First-principles data

r2SCAN meta-GGA predicts that an O atom (bonded to 1 In and 2 Ga at 1.83 to 2.13 Å) in amorphous In-Ga-Zn oxide (In:Ga:Zn = 1:4:1) (defect-free, quenched sample 5) (remark: such values missed their lab check; a learned potential made the glass) has a ¹⁷O C_Q of 6.47 MHz and an asymmetry parameter of the nuclear quadrupole interaction of 0.08. r2SCAN meta-GGA gives an O atom (neighbours Ga at 1.81 Å (which has 4 O), Ga at 1.93 Å (5 O), Zn at 1.97 Å (4 O); 2.85 Å from the defect) at an O vacancy (charge +2; the missing O was bonded to 2 Ga and 1 Zn; nearest metals Ga at 1.6 Å, Ga at 2.4 Å, Zn at 2.8 Å, Ga at 3.4 Å and Ga at 3.6 Å) in amorphous Ga-Zn mixed oxide with a molar Ga-to-Zn ratio of 5:1 (remark: such values missed their lab check; a learned potential made the glass) a ¹⁷O C_Q of 6.43 MHz and an asymmetry parameter of the nuclear quadrupole interaction of 0.08. r2SCAN meta-GGA gives an O atom (bonded to 3 In; 3.08 Å from the defect) at interstitial H (charge -1; as H on metal; nearest metals In at 1.8 Å, In at 2.0 Å, Ga at 2.9 Å, In at 3.1 Å and In at 3.3 Å) in amorphous In-Ga mixed oxide with a molar In-to-Ga ratio of 3:1 (remark: such values missed their lab check; a learned potential made the glass; usually not the lowest form at this charge) a ¹⁷O C_Q of 5.23 MHz and an asymmetry parameter of the nuclear quadrupole interaction of 0.30. r2SCAN meta-GGA gives an O atom (neighbours Ga at 1.83 Å (which has 4 O), Zn at 1.96 Å (4 O), In at 2.13 Å (6 O); 2.18 Å from the defect) at an O vacancy holding one H (charge +1; as H on metal; the missing O was bonded to 1 In, 2 Ga and 1 Zn; nearest metals Ga at 2.0 Å, Zn at 2.1 Å, In at 2.3 Å, Ga at 2.4 Å and Ga at 3.4 Å) in amorphous oxide with a metal composition of In:Ga:Zn = 2:3:1 (remark: such values missed their lab check; a learned potential made the glass; includes a lasting rearrangement of the glass) a ¹⁷O C_Q of 4.63 MHz and an asymmetry parameter of the nuclear quadrupole interaction of 0.82. r2SCAN meta-GGA gives an O atom (bonded to 1 In and 2 Ga at 1.83 to 2.12 Å) in amorphous In-Ga mixed oxide with a molar In-to-Ga ratio of 1:2 (defect-free, quenched sample 5) (remark: such values missed their lab check; a learned potential made the glass) a ¹⁷O C_Q of 4.33 MHz and an asymmetry parameter of the nuclear quadrupole interaction of 0.44. LAK on r2SCAN geometries predicts that an O atom (bonded to 3 In and 1 Zn; 3.68 Å from the defect) at an O vacancy holding one H (charge -1; as H on metal; the missing O was bonded to 3 In and 1 Zn; nearest metals In at 2.0 Å, In at 2.0 Å, Zn at 2.3 Å, In at 2.5 Å and In at 3.7 Å) in amorphous In-Ga-Zn oxide (In:Ga:Zn = 5:1:3) (remark: such values missed their lab check; a learned potential made the glass; it may ionize in a larger cell; metals trap two of the electrons, and in HSE06 such forms are almost never as stable as charge +1) has a ¹⁷O C_Q of 1.40 MHz. r2SCAN meta-GGA predicts that an O atom (bonded to 1 Ga and 3 Zn; to 1 Ga and 2 Zn without the defect; 2.63 Å from the defect) at interstitial H (charge -1; as a hydroxyl; nearest metals Zn at 2.2 Å, Zn at 2.3 Å, Ga at 2.4 Å, Ga at 2.5 Å and Zn at 2.6 Å) in amorphous Ga-Zn mixed oxide with a molar Ga-to-Zn ratio of 1:1 (remark: such values missed their lab check; a learned potential made the glass; metals trap two of the electrons; includes a lasting rearrangement of the glass) has a ¹⁷O C_Q of 2.61 MHz and an asymmetry parameter of the nuclear quadrupole interaction of 0.67. r2SCAN meta-GGA predicts that an O atom (bonded to 4 In; 2.89 Å from the defect) at an O vacancy holding one H (charge +1; as H on metal; the missing O was bonded to 2 In and 2 Zn; nearest metals Zn at 1.7 Å, In at 2.0 Å, In at 2.6 Å, Zn at 2.8 Å and Zn at 3.0 Å) in amorphous oxide with a metal composition of In:Ga:Zn = 5:1:6 (remark: such values missed their lab check; a learned potential made the glass; the sign means little, as η is near 1) has a ¹⁷O C_Q of 3.41 MHz and an asymmetry parameter of the nuclear quadrupole interaction of 0.99. r2SCAN meta-GGA predicts that an O atom (bonded to 3 Ga at 1.82 to 1.97 Å) in amorphous In-Ga mixed oxide with a molar In-to-Ga ratio of 1:1 (defect-free, quenched sample 5) (remark: such values missed their lab check; a learned potential made the glass) has a ¹⁷O C_Q of 4.68 MHz and an asymmetry parameter of the nuclear quadrupole interaction of 0.46. r2SCAN meta-GGA gives an O atom (bonded to 2 In and 2 Zn at 2.00 to 2.19 Å) in amorphous In-Zn mixed oxide with a molar In-to-Zn ratio of 1:5 (defect-free, quenched sample 6) (remark: such values missed their lab check; a learned potential made the glass) a ¹⁷O C_Q of -2.54 MHz and an asymmetry parameter of the nuclear quadrupole interaction of 0.43. HSE06 on r2SCAN geometries gives an O atom (bonded to 2 Ga and 1 Zn; to 3 Ga without the defect; 3.63 Å from the defect) at interstitial H (charge -1; as a hydroxyl; nearest metals Ga at 2.4 Å, Zn at 2.5 Å, Ga at 2.7 Å, Zn at 2.8 Å and Ga at 2.9 Å) in amorphous Ga-Zn mixed oxide with a molar Ga-to-Zn ratio of 2:1 (remark: such values missed their lab check; a learned potential made the glass; metals trap two of the electrons; includes a lasting rearrangement of the glass) a ¹⁷O C_Q of 3.48 MHz. r2SCAN meta-GGA gives an O atom (bonded to 1 In and 2 Ga at 1.84 to 2.41 Å) in amorphous oxide with a metal composition of In:Ga:Zn = 1:2:1 (defect-free, quenched sample 5) (remark: such values missed their lab check; a learned potential made the glass) a ¹⁷O C_Q of 5.45 MHz and an asymmetry parameter of the nuclear quadrupole interaction of 0.85. r2SCAN meta-GGA gives an O atom (bonded to 1 In and 2 Ga; 2.16 Å from the defect) at interstitial H (charge +1; as a hydroxyl; nearest metals Ga at 2.3 Å, In at 2.6 Å, Ga at 2.7 Å, In at 2.9 Å and In at 2.9 Å) in amorphous In-Ga mixed oxide with a molar In-to-Ga ratio of 1:5 (remark: such values missed their lab check; a learned potential made the glass) a ¹⁷O C_Q of 4.32 MHz and an asymmetry parameter of the nuclear quadrupole interaction of 0.69. r2SCAN meta-GGA gives an O atom (bonded to 3 In; 3.68 Å from the defect) at an O vacancy (charge 0; the missing O was bonded to 2 In, 1 Ga and 1 Zn; nearest metals In at 1.4 Å, Ga at 1.7 Å, In at 2.5 Å, Zn at 2.6 Å and In at 3.5 Å) in amorphous oxide with a metal composition of In:Ga:Zn = 10:1:1 (remark: such values missed their lab check; a learned potential made the glass) a ¹⁷O C_Q of 5.03 MHz and an asymmetry parameter of the nuclear quadrupole interaction of 0.59. HSE06 on r2SCAN geometries gives an O atom (bonded to 3 Ga; 3.91 Å from the defect) at interstitial H (charge +1; as a hydroxyl; nearest metals Ga at 2.3 Å, Ga at 2.3 Å, Ga at 2.5 Å, Ga at 2.5 Å and Ga at 3.1 Å) in amorphous Ga2O3 (remark: such values missed their lab check; a learned potential made the glass) a ¹⁷O C_Q of 4.42 MHz. LAK on r2SCAN geometries gives an O atom (bonded to 1 In, 1 Ga and 2 Zn; 3.85 Å from the defect) at an O vacancy with one H 3.4 Å away (charge -1; as H on metal; the missing O was bonded to 1 Ga and 3 Zn; the metals nearest to the vacant site are Zn at 1.5 Å, Ga at 1.6 Å, Zn at 2.8 Å, Zn at 3.3 Å and Zn at 3.4 Å) in amorphous oxide with a metal composition of In:Ga:Zn = 1:1:2 (remark: such values missed their lab check; a learned potential made the glass; metals trap two of the electrons, and in HSE06 such forms are almost never as stable as charge +1) a ¹⁷O C_Q of -3.19 MHz. r2SCAN meta-GGA predicts that an O atom (bonded to 3 In and 1 Zn; 3.78 Å from the defect) at interstitial H (charge -1; as H on metal; nearest metals Zn at 1.6 Å, In at 1.9 Å, In at 2.3 Å, Zn at 3.0 Å and Zn at 3.5 Å) in amorphous oxide with a metal composition of In:Ga:Zn = 3:1:1 (remark: such values missed their lab check; a learned potential made the glass; usually not the lowest form at this charge) has a ¹⁷O C_Q of -1.63 MHz and an asymmetry parameter of the nuclear quadrupole interaction of 0.52. HSE06 on r2SCAN geometries predicts that an O atom (bonded to 3 In and 1 Ga; 3.07 Å from the defect) at an O vacancy holding one H (charge -1; as H on metal; the missing O was bonded to 3 In; nearest metals In at 1.9 Å, In at 2.0 Å, In at 2.4 Å, In at 3.0 Å and Ga at 3.5 Å) in amorphous oxide with a metal composition of In:Ga:Zn = 3:2:1 (remark: such values missed their lab check; a learned potential made the glass; metals trap two of the electrons, and in HSE06 such forms are almost never as stable as charge +1) has a ¹⁷O C_Q of 1.66 MHz. r2SCAN meta-GGA predicts that an O atom (bonded to 2 In and 1 Zn at 1.94 to 2.23 Å) in amorphous In-Zn mixed oxide with a molar In-to-Zn ratio of 1:1 (defect-free, quenched sample 7) (remark: such values missed their lab check; a learned potential made the glass) has a ¹⁷O C_Q of -5.16 MHz and an asymmetry parameter of the nuclear quadrupole interaction of 0.63. LAK on r2SCAN geometries predicts that an O atom (bonded to 3 Zn; to 1 In and 3 Zn without the defect; 2.66 Å from the defect) at an O vacancy holding two H (charge 0; as two H on metals; the missing O was bonded to 3 In and 1 Zn; nearest metals In at 2.0 Å, Zn at 2.3 Å, In at 2.5 Å, In at 2.5 Å and Zn at 2.6 Å) in amorphous In-Ga-Zn oxide (In:Ga:Zn = 2:1:3) (remark: such values missed their lab check; a learned potential made the glass) has a ¹⁷O C_Q of 3.77 MHz. r2SCAN meta-GGA gives an O atom (bonded to 4 In; 3.11 Å from the defect) at an O vacancy holding one H (charge +1; as H on metal; the missing O was bonded to 4 In; nearest metals In at 2.3 Å, In at 2.4 Å, In at 2.5 Å, In at 2.6 Å and In at 3.5 Å) in In2O3 with an amorphous structure (remark: such values missed their lab check; a learned potential made the glass) a ¹⁷O C_Q of 1.48 MHz and an asymmetry parameter of the nuclear quadrupole interaction of 0.84. HSE06 on r2SCAN geometries gives an O atom (bonded to 2 In and 2 Zn; 3.50 Å from the defect) at interstitial H (charge +1; as a hydroxyl; nearest metals In at 2.5 Å, In at 2.5 Å, In at 2.6 Å, In at 2.7 Å and In at 3.5 Å) in amorphous In-Zn mixed oxide with a molar In-to-Zn ratio of 1:2 (remark: such values missed their lab check; a learned potential made the glass; includes a lasting rearrangement of the glass) a ¹⁷O C_Q of 1.29 MHz. r2SCAN meta-GGA predicts that an O atom (bonded to 2 Ga and 1 Zn; 2.85 Å from the defect) at interstitial H (charge +1; as a hydroxyl; nearest metals Zn at 2.4 Å, Ga at 2.7 Å, Zn at 2.8 Å, Ga at 2.8 Å and Zn at 2.9 Å) in low-density amorphous InGaZnO4 (5.53 g/cm³) (remark: such values missed their lab check; a learned potential made the glass) has a ¹⁷O C_Q of 5.73 MHz and an asymmetry parameter of the nuclear quadrupole interaction of 0.27. r2SCAN meta-GGA gives an O atom (bonded to 2 Ga and 1 Zn; 2.78 Å from the defect) (the lower in coupling of 2 such) at interstitial H (charge +1; as a hydroxyl; nearest metals Ga at 2.3 Å, Ga at 2.4 Å, Zn at 2.5 Å, Zn at 2.9 Å and Ga at 3.1 Å) in amorphous oxide with a metal composition of In:Ga:Zn = 1:3:2 (remark: such values missed their lab check; a learned potential made the glass; includes a lasting rearrangement of the glass) a ¹⁷O C_Q of 5.78 MHz and an asymmetry parameter of the nuclear quadrupole interaction of 0.40.